Simulation summary

Mo5CuAl2 (P-4m2)
functional: vdW-DF2
density of states within about 0.2 eV of the Fermi level: 0.653 states/eV per atom